r²SCAN gives Li8TaNb7O24 (R3) a single-axis rms displacement u_rms (Li, 298 K) of 0.121 Å, a single-axis rms displacement u_rms (Ta, 298 K) of 0.060 Å, a single-axis rms displacement u_rms (Nb, 298 K) of 0.061 Å and a single-axis rms displacement u_rms (O, 298 K) of 0.080 Å.